Simulation summary

## CH₃C(C)OH* → CH₃C(C)O* + H* on Ru(0001)
optB88-vdW//rev-vdW-DF2 results
remark: the same calculation in rev-vdW-DF2 missed its lab check
activation barrier from the adsorbed reactant: 0.62 eV

## dissociation of adsorbed CH₂CHC into adsorbed CHCHC and H on Mo/Si-terminated tetragonal MoSi₂(110)
optB88-vdW//rev-vdW-DF2 results
remark: the same calculation in rev-vdW-DF2 missed its lab check
activation barrier from the adsorbed reactant: 1.15 eV

## surface reaction Mo(NH)(PF₃)₂(ads) → Mo(PF₃)₂(ads) + NH(ads) on Mo/N-terminated β-Mo₂N(001)
rev-vdW-DF2 results
remark: this method missed its lab check
activation barrier from the adsorbed reactant: 0.51 eV

## CHOH* → HCO* + H* on Ir(211)
RPBE//rev-vdW-DF2 results
activation barrier from the adsorbed reactant: 0.71 eV

## the reaction Al(CH3)2* → Al(CH3)* + CH3* on Rh(211)
RPBE//rev-vdW-DF2 results
activation barrier from the adsorbed reactant: 0.02 eV

## AlH(CH₃)₂ dissociation into AlH(CH₃) and CH₃ on the Al-terminated (110) surface of γ-TiAl
RPBE//rev-vdW-DF2 results
remark: only an estimate, as no saddle converged
activation barrier from the adsorbed reactant: 0.26 eV
energy of the transition state relative to the gas-phase reactant: -0.58 eV

## the reaction SiHN(CH3)2* → SiN(CH3)2* + H* on Mo(111)
rev-vdW-DF2 results
remark: this method missed its lab check
activation barrier from the adsorbed reactant: 0.17 eV

## surface reaction cyclo[CH₂CH₂CH₂CH₂CH₂CH]* → cyclo[CH₂CH₂CH₂CH₂CHCH]* + H* over the Si-terminated (110) plane of Mo₃Si
rev-vdW-DF2 results
remark: this method missed its lab check
activation barrier from the adsorbed reactant: 1.17 eV

## W(110)-mediated dissociation WO((CH₃)₃CN)_ad → W((CH₃)₃CN)_ad + O_ad
optB88-vdW//rev-vdW-DF2 results
remark: the same calculation in rev-vdW-DF2 missed its lab check; the saddle has no imaginary mode on a rigid slab; the barrier may be too low, as DFT didn't follow the whole path
activation barrier from the adsorbed reactant: 1.08 eV

## H atom transfer from adsorbed C₂H₆ to the Al-terminated Al₃Ta(110) surface, leaving C₂H₅*
optB88-vdW//rev-vdW-DF2 results
remark: the same calculation in rev-vdW-DF2 missed its lab check
activation barrier from the adsorbed reactant: 1.64 eV
energy of the transition state relative to the gas-phase reactant: 1.39 eV

## CH₃CH* → CH₃* + CH* on the Si-terminated TiSi(210) surface (b < c < a)
r2SCAN+rVV10//rev-vdW-DF2 results
remark: the same calculation in rev-vdW-DF2 missed its lab check
activation barrier from the adsorbed reactant: 1.76 eV

## scission of surface-bound CH₂C(O)CHC(CH₂)O into surface-bound CH₂C(CH)O and CH₂CO on Ni(111)
optB88-vdW//rev-vdW-DF2 results
remark: the same calculation in rev-vdW-DF2 missed its lab check
activation barrier from the adsorbed reactant: 1.21 eV

## reaction Hf(N(CH3)2)2(NH3)* → Hf(N(CH3)2)2(NH2)* + H* on Hf/N-terminated HfN(100)
rev-vdW-DF2 results
remark: this method missed its lab check; the program warned about an electronic state; the barrier may be too low, as DFT didn't follow the whole path
activation barrier from the adsorbed reactant: 0.49 eV

## elementary step NH₂* → NH* + H* at the Co/Si-terminated (110) surface of CoSi₂
r2SCAN+rVV10//rev-vdW-DF2 results
remark: the same calculation in rev-vdW-DF2 missed its lab check
activation barrier from the adsorbed reactant: 1.23 eV

## the reaction CHCCH* → CHC* + CH* on Cu(111)
optB88-vdW//rev-vdW-DF2 results
remark: the same calculation in rev-vdW-DF2 missed its lab check
activation barrier from the adsorbed reactant: 1.82 eV

## reaction CHC* → CH* + C* on Al/Sc-terminated Al3Sc(111) precovered with 13.8 N per nm², 1.16 nm² surface supercell
RPBE//rev-vdW-DF2 results
remark: the surface itself rearranges; the layer rearranges into a lower form than its reference; the layer has a lower arrangement that the search missed; the barrier may be too high, as the path starts above the reactants' lowest state; counts from the reactant's rearranged layer; the top may be too high, as its layer is in a higher form than the reactant's; the layer is metastable
activation barrier from the adsorbed reactant: 3.14 eV

## breakdown of CoH(PF₃)₄ already adsorbed on Al/Co-terminated CoAl(110) into CoH(PF₃)₃* and PF₃*
r2SCAN+rVV10//rev-vdW-DF2 results
remark: the same calculation in rev-vdW-DF2 missed its lab check; only an estimate, as no saddle converged; the slab's lower magnetic state isn't used; a reactant or product has no intact minimum; further bonds break past the saddle
activation barrier from the adsorbed reactant: 1.14 eV
energy of the transition state relative to the gas-phase reactant: 0.52 eV

## the reaction Al(CH2CHCH2)Cl* → Al(CH2CHCH2)* + Cl* on Al/Ni-terminated NiAl(110)
r2SCAN+rVV10//rev-vdW-DF2 results
remark: the same calculation in rev-vdW-DF2 missed its lab check
activation barrier from the adsorbed reactant: 0.62 eV

## COH* dissociation to OH* + C* on δ-Ni₂Si(100) (Ni termination, b < a < c setting)
rev-vdW-DF2 results
remark: this method missed its lab check
activation barrier from the adsorbed reactant: 1.09 eV

## SiH₂F₂* → SiHF₂* + H* on the Si/Ti-terminated C54-TiSi₂(131) surface (lattice parameters a < b < c)
rev-vdW-DF2 results
remark: this method missed its lab check
activation barrier from the adsorbed reactant: 0.02 eV
energy of the transition state relative to the gas-phase reactant: -1.24 eV

## the reaction Al(CH3CH(CH2)CH3)F2* → Al(CH3CH(CH2)CH3)F* + F* on Al/Ir-terminated IrAl(110)
r2SCAN+rVV10//rev-vdW-DF2 results
remark: the same calculation in rev-vdW-DF2 missed its lab check
activation barrier from the adsorbed reactant: 0.85 eV
energy of the transition state relative to the gas-phase reactant: -1.63 eV

## splitting of molecularly adsorbed I2 into 2 I adatoms on the Si-terminated IrSi(011) facet (axes ordered b < a < c)
r2SCAN+rVV10//rev-vdW-DF2 results
remark: the same calculation in rev-vdW-DF2 missed its lab check; the saddle is mainly another motion than the bond's breaking
activation barrier from the adsorbed reactant: 0.02 eV
energy of the transition state relative to the gas-phase reactant: -1.30 eV

## splitting of cyclo[C(CH₃)CH₂CH₂CH₂CH] into cyclo[C(CH₃)CH₂CH₂CHCH] and atomic hydrogen on silicon-terminated PtSi(011) (all species adsorbed, axes b < a < c)
r2SCAN+rVV10//rev-vdW-DF2 results
remark: the same calculation in rev-vdW-DF2 missed its lab check; the saddle is mainly another motion than the bond's breaking
activation barrier from the adsorbed reactant: 1.30 eV
energy of the transition state relative to the gas-phase reactant: -0.80 eV

## SiH₂Cl₂(a) → SiH₂Cl(a) + Cl(a) on the (110) face of CsCl-prototype RuSi terminated by both Ru and Si
rev-vdW-DF2 results
remark: this method missed its lab check; it probably has a faster way to split
activation barrier from the adsorbed reactant: 0.94 eV
energy of the transition state relative to the gas-phase reactant: -0.75 eV

## dissociation of adsorbed CH₂NH into adsorbed CHNH and H on Ni/Si-terminated NiSi(010) (b < a < c setting)
RPBE//rev-vdW-DF2 results
activation barrier from the adsorbed reactant: 1.08 eV
energy of the transition state relative to the gas-phase reactant: -0.62 eV

## the reaction CH2CHCH2* → CH2CHCH* + H* on Si-terminated NiSi2(111)
RPBE//rev-vdW-DF2 results
activation barrier from the adsorbed reactant: 1.52 eV

## F atom transfer from adsorbed SiCl₂F₂ to the Si-terminated NbSi₂(10-12) surface, leaving SiCl₂F*
RPBE//rev-vdW-DF2 results
remark: the reactant is unbound in this method, so this means little
activation barrier from the adsorbed reactant: 1.07 eV

## bond scission in Ta(HCl)(NH₂)Cl* to give Ta(NH₂)Cl* and HCl* on the N-terminated ε-TaN(10-11) slab
rev-vdW-DF2 results
remark: this method missed its lab check; a reactant or product has no intact minimum; further bonds break past the saddle
activation barrier from the adsorbed reactant: 0.52 eV

## reaction CN* → C* + N* on Si-terminated MnP-type RhSi(011) (axes b < a < c)
r2SCAN+rVV10//rev-vdW-DF2 results
remark: the same calculation in rev-vdW-DF2 missed its lab check; the barrier may be too low, as DFT didn't follow the whole path
activation barrier from the adsorbed reactant: 3.52 eV

## reaction CuI* → Cu* + I* on Al-terminated θ-CuAl2(001) precovered with 10.9 Al per nm², 1.46 nm² surface supercell
rev-vdW-DF2 results
remark: this method missed its lab check on clean surfaces' barriers; an adsorbed state may be short-lived; it may split as it lands; the saddle has no imaginary mode on a rigid slab
activation barrier from the adsorbed reactant: 0.17 eV